Simulation summary

Compound; Space group; System; Method; Calculated band gap [eV]; measured
SnSiO4; F-43m; -; HSE06@PBE; 4.89; -
MoSe2; -; sheet, -1% biaxial strain in its plane; LAK; 1.58; -
calomel (HgCl); -; +2% biaxial strain in the (100) plane, other dimensions held; HSE06@PBE; 3.37; unstrained HgCl (I4/mmm): band gap = 3.5 eV
cubic Co3 Ni1 Si8; Pm-3m, cubic; at 4 GPa; AM05; 0.00; -
rock-salt BaS; Fm-3m; -; PBE0@PBE; 3.81; band gap = 3.8 eV (rock salt, indirect)
Pb2SSe; -; sheet; GGA-PBEsol; 1.25; -
tetragonal Cs1 La1 Mo1 O5; P4/nmm, tetragonal; -; AM05; 3.07; -
InGa2AlS6; R3; -; GGA-PBEsol; 1.04; -